HfTiSb in P4/nmm, neutral Ti vacancy, 24-atom cell, from the pure elements by r2SCAN → ΔE_f 1.39 eV
Cs2PbF2Cl2 in I4/mmm, (100) surface, 9.7 Å film by HSE06 → mean NN distance 2.713 Å, slab thickness between the outermost nuclei 7.747 Å, minimum nearest-neighbour distance 2.203 Å
terbium dodecaboride (TbB12) in Fm-3m, (0 0 1) face, 7.4 Å thick film by PET-OMat-S (machine-learned potential) → surface formation energy 3.34 J/m^2
AlAg4 in I4/m, (1 1 0) face, 9.0 Å thick film by r2SCAN+D4 → theoretical band gap 0.00 eV
TeSe3O8 in C2 by r2SCAN → mean atomic volume 14.3 Å^3/atom
L10 IrTa, (1 1 0) face, 8.1 Å thick film by LDA → work function 4.46 eV
L12 PtFe3 in Pm-3m, Ni_Fe, 1/24 substitution by PBEsol → electronic DOS in a window of about ±0.4 eV centered on the Fermi energy 1.179 states/eV per atom, spin polarization around the Fermi energy -27.95 %, maximum local spin moment 2.673 μ_B
PdCs2H4 in P42/mnm, (1 0 0) face, 15.3 Å thick film by PBEsol → VBM depth below vacuum 4.24 eV
NiNbAs in Pnma, (1 0 0) face, 12.5 Å thick film by r2SCAN → surface formation energy 2.31 J/m^2
Zn2AuBaSi in I4mm by HSE06 → electronic DOS in a window of about ±0.4 eV centered on the Fermi energy 0.315 states/eV per atom
delta′-NbN in P63/mmc, La substituting for Nb, 1 in 18 by GAM (remark: doubtful: it includes the strain energy of another functional's geometry) → substitutional energy 1.96 eV
AlRu4Nb2Ti in R-3m, C_i^{0}, 32-atom simulation cell, with respect to the elemental phases by r2SCAN+SOC → ΔE_f 0.53 eV